Computed values

Compound  Symmetry  Functional  Remark  Result
Be4(P2S6)3  C2/m  r2SCAN with spin–orbit coupling  -  spin splitting of the valence band 0.00 meV; k-linear spin-splitting coefficient of the valence band 0.00 eV Å; conduction band spin-splitting energy 0.00 meV; conduction band spin splitting parameter α_c 0.00 eV Å
Ba1 Cu1 Ge3  I4mm  DFT (r2SCAN)  -  compression modulus 66 GPa
Ba3 In3 Zn8  Immm  DFT (r2SCAN)  -  calculated bandgap 0.00 eV
Hf2 Pd4 Si4 Zr1  Immm  DFT (r2SCAN)  -  plasma frequency 1.69 eV; RMS Fermi velocity 3.38 ×10⁵ m/s; product of resistivity and mean free path 69.4 ×10⁻¹⁶ Ω m²; ω_p,min 1.17 eV; highest plasma frequency ω_p in any direction 2.05 eV; resistivity × MFP along the best axis 49.0 ×10⁻¹⁶ Ω m²
K1 Na2  P63/mmc  DFT (r2SCAN)  metallic, and in good metals electrons carry most of the heat  electronic contribution to the thermal conductivity at room temperature (Wiedemann–Franz law) 72 W m-1 K-1; B/G 2.59; longitudinal sound velocity 3.00 km s⁻¹; shear wave velocity 1.52 km s⁻¹; Debye-averaged speed of sound 1.70 km s⁻¹; Debye temperature (Θ_D) 138 K; κ_ph,min 0.25 W m-1 K-1
I1 Li1 Na4 O6  C2/m  DFT (r2SCAN)  -  E_form -1.50 eV per atom
LaIrPt  Imma  DFT (r2SCAN)  -  elastic tensor component C44 29.4 GPa; elastic tensor component C55 41.2 GPa; elastic tensor component C66 30.1 GPa
ScHfCu4  P4/mmm  DFT (r2SCAN)  -  shear modulus 52.5 GPa; Young's modulus E 139 GPa; Poisson coefficient 0.32; crystallographic density D_x 8.91 g/cc; bulk modulus 129 GPa; universal anisotropic index 1.7
LiTlAgCl5  C2/c  r2SCAN+rVV10  -  electric field gradient (EFG) V_zz at silver nuclei 6.51 ×10²¹ V/m²; Ag quadrupolar asymmetry parameter η_Q 0.90
Ba1 La1 S2  P63/mmc  r2SCAN+rVV10  -  electric field gradient (EFG) V_zz at barium nuclei -7.31 ×10²¹ V/m²; Ba quadrupolar asymmetry parameter η_Q 0.00; magnitude of the Ba quadrupole coupling constant 41.7 MHz; highest ν_NQR(Ba) 20.9 MHz; electric field gradient (EFG) V_zz at lanthanum nuclei 2.09 ×10²¹ V/m²; La quadrupolar asymmetry parameter η_Q 0.00
BaCo(PO4)2  C2/m  hybrid DFT (HSE06)  -  calculated minimum direct band gap 2.31 eV
In3AlF6  Fm-3m  DFT (r2SCAN)  -  shortest Al–F bond length 1.81 angstrom; shortest In–F bond length 2.58 angstrom